Computed values

Q: What does HSE06 on r2SCAN geometries give for a Ga atom (bonded to 4 O; to 5 O without the defect; 2.02 Å from the defect) at an O vacancy (charge 0; the missing O was bonded to 1 In and 2 Ga; nearest metals Ga at 1.3 Å, In at 1.9 Å, Ga at 2.0 Å, Zn at 3.3 Å and Ga at 3.4 Å) in a-InGaZnO (In:Ga:Zn = 1:4:1) (remark: such values missed their lab check; a learned potential made the glass)?
A: The C_Q(⁷¹Ga) is -23.4 MHz.

Q: What does r2SCAN with semicore states give for a Ga atom (bonded to 4 O at 1.83 to 1.86 Å) in amorphous oxide of Ga and Zn in the atomic ratio 2:1 (no defects, quench #4) (remark: such values missed their lab check; a learned potential made the glass)?
A: The C_Q(⁷¹Ga) is -13.9 MHz.

Q: What does HSE06 on r2SCAN geometries give for a Ga atom (bonded to 5 O; 3.46 Å from the defect) at an O vacancy holding one H (charge +1; as H on metal; the missing O was bonded to 3 In and 1 Ga; nearest metals In at 2.1 Å, In at 2.3 Å, In at 2.3 Å, Ga at 2.4 Å and Ga at 3.7 Å) in amorphous In-Ga-Zn oxide (In:Ga:Zn = 3:2:1) (remark: such values missed their lab check; a learned potential made the glass)?
A: The C_Q(⁷¹Ga) is -29.1 MHz.

Q: What does HSE06 on r2SCAN geometries give for a Ga atom (bonded to 5 O; 3.11 Å from the defect) at interstitial H (charge -1; as H on metal; nearest metals Ga at 1.5 Å, In at 2.2 Å, Ga at 2.7 Å, Ga at 3.1 Å and Ga at 3.2 Å) in amorphous oxide of In and Ga in the atomic ratio 1:5 (remark: such values missed their lab check; a learned potential made the glass; usually not the lowest form at this charge)?
A: The C_Q(⁷¹Ga) is 8.1 MHz.

Q: What does r2SCAN with semicore states give for a Ga atom (bonded to 5 O at 1.86 to 2.09 Å) in a-InGaZnO (In:Ga:Zn = 2:3:1) (no defects, quench #8) (remark: such values missed their lab check; a learned potential made the glass)?
A: The C_Q(⁷¹Ga) is -21.2 MHz.

Q: What does LAK on r2SCAN geometries give for a Ga atom (bonded to 4 O at 1.84 to 1.91 Å) (the lower in coupling of 2 such) in a-InGaZnO (In:Ga:Zn = 1:2:1) (no defects, quench #6) (remark: such values missed their lab check; a learned potential made the glass)?
A: The C_Q(⁷¹Ga) is 24.4 MHz.

Task: estimate the HSE06 on r2SCAN geometries result for a Ga atom (bonded to 5 O; to 4 O without the defect; 1.47 Å from the defect) at an O vacancy (charge +2; the missing O was bonded to 3 Ga; nearest metals Ga at 1.5 Å, Ga at 2.0 Å, Ga at 2.8 Å, Ga at 3.0 Å and Ga at 3.4 Å) in amorphous oxide of Ga and Zn in the atomic ratio 5:1 (remark: such values missed their lab check; a learned potential made the glass).
Answer: C_Q(⁷¹Ga) -16.1 MHz

Task: estimate the LAK on r2SCAN geometries result for a Ga atom (bonded to 5 O at 1.87 to 2.16 Å) in amorphous Ga2O3 (no defects, quench #7) (remark: such values missed their lab check; a learned potential made the glass).
Answer: C_Q(⁷¹Ga) -20.3 MHz

Task: estimate the LAK on r2SCAN geometries result for a Ga atom (bonded to 4 O; 3.92 Å from the defect) at an O vacancy holding two H (charge 0; as two H on metals; the missing O was bonded to 2 Ga and 1 Zn; nearest metals Ga at 1.8 Å, Ga at 1.9 Å, Zn at 2.5 Å, Ga at 2.6 Å and Zn at 3.2 Å) in a-InGaZnO (In:Ga:Zn = 1:3:6) (remark: such values missed their lab check; a learned potential made the glass; the sign means little, as η is near 1).
Answer: C_Q(⁷¹Ga) 16.2 MHz

Q: What does r2SCAN meta-GGA give for a Ga atom (neighbours O at 1.79, 1.87, 1.99 and 2.24 Å; H at 1.63 Å; nearest metal Ga at 2.80 Å; 1.63 Å from the defect) at an O vacancy holding one H (charge +1; as H on metal; the missing O was bonded to 3 Ga; nearest metals Ga at 1.7 Å, Ga at 1.9 Å, Ga at 2.2 Å, In at 3.2 Å and Ga at 3.7 Å) in amorphous oxide of In and Ga in the atomic ratio 1:2 (remark: such values missed their lab check; a learned potential made the glass; includes a lasting rearrangement of the glass; the sign means little, as η is near 1)?
A: The C_Q(⁷¹Ga) is 20.7 MHz and the EFG asymmetry parameter η is 0.88.

Q: What does HSE06 on r2SCAN geometries give for a Ga atom (bonded to 5 O; to 4 O without the defect; 3.79 Å from the defect) at interstitial H (charge -1; as H on metal; nearest metals Ga at 1.5 Å, Zn at 2.1 Å, Ga at 2.7 Å, Zn at 2.9 Å and Ga at 3.1 Å) in amorphous oxide of Ga and Zn in the atomic ratio 1:1 (remark: such values missed their lab check; a learned potential made the glass; usually not the lowest form at this charge)?
A: The C_Q(⁷¹Ga) is -6.5 MHz.

Task: estimate the r2SCAN with semicore states result for a Ga atom (bonded to 4 O at 1.83 to 1.88 Å) in a-InGaZnO (In:Ga:Zn = 2:1:2) (no defects, quench #7) (remark: such values missed their lab check; a learned potential made the glass).
Answer: C_Q(⁷¹Ga) 17.8 MHz

Q: What does LAK on r2SCAN geometries give for a Ga atom (bonded to 4 O; 3.58 Å from the defect) at interstitial H (charge -1; as H on metal; nearest metals Ga at 1.7 Å, In at 1.9 Å, In at 2.9 Å, In at 3.2 Å and Ga at 3.6 Å) in amorphous oxide of In and Ga in the atomic ratio 2:1 (remark: such values missed their lab check; a learned potential made the glass; usually not the lowest form at this charge)?
A: The C_Q(⁷¹Ga) is 24.3 MHz.

Q: What does HSE06 on r2SCAN geometries give for a Ga atom (bonded to 4 O; 2.89 Å from the defect) at an O vacancy with one H 2.4 Å away (charge -1; as H on metal; the missing O was bonded to 2 In, 1 Ga and 1 Zn; the metals nearest to the vacant site are In at 1.5 Å, In at 1.8 Å, Zn at 2.6 Å, Ga at 2.9 Å and Zn at 3.7 Å) in a-InGaZnO (In:Ga:Zn = 5:1:3) (remark: such values missed their lab check; a learned potential made the glass; it may ionize in a larger cell; metals trap two of the electrons, and in HSE06 such forms are almost never as stable as charge +1)?
A: The C_Q(⁷¹Ga) is 20.9 MHz.

Q: What does LAK on r2SCAN geometries give for a Ga atom (bonded to 5 O; 3.46 Å from the defect) at interstitial H (charge +1; as a hydroxyl; nearest metals Ga at 2.4 Å, Ga at 2.6 Å, Ga at 2.8 Å, In at 3.1 Å and Zn at 3.1 Å) in a-InGaZnO (In:Ga:Zn = 2:1:1) (remark: such values missed their lab check; a learned potential made the glass)?
A: The C_Q(⁷¹Ga) is 21.2 MHz.

Task: estimate the r2SCAN meta-GGA result for a Ga atom (bonded to 4 O; 3.89 Å from the defect) at interstitial H (charge +1; as a hydroxyl; nearest metals Ga at 2.3 Å, Zn at 2.4 Å, Ga at 2.4 Å, Ga at 2.6 Å and Zn at 2.7 Å) in amorphous oxide of Ga and Zn in the atomic ratio 1:2 (remark: such values missed their lab check; a learned potential made the glass).
Answer: C_Q(⁷¹Ga) 15.2 MHz and EFG asymmetry parameter η 0.26

Task: estimate the HSE06 on r2SCAN geometries result for a Ga atom (bonded to 4 O; 3.25 Å from the defect) (the 2nd highest in coupling of 3 such) at interstitial H (charge -1; as a hydroxyl; nearest metals Ga at 2.4 Å, Zn at 2.4 Å, In at 2.7 Å, Ga at 3.0 Å and Ga at 3.0 Å) in a-InGaZnO (In:Ga:Zn = 1:3:2) (remark: such values missed their lab check; a learned potential made the glass; metals trap two of the electrons, and in HSE06 such forms are almost never as stable as charge +1).
Answer: C_Q(⁷¹Ga) 15.4 MHz